Calculations on tetragonal ZrNbSe4 (zirconium niobium selenide) (I-4m2, tetragonal) (-0.5% uniaxial strain along [001]) with PBEsol (remark: doubtful) yield a Drude plasma frequency for light polarized along c of 2.413 eV.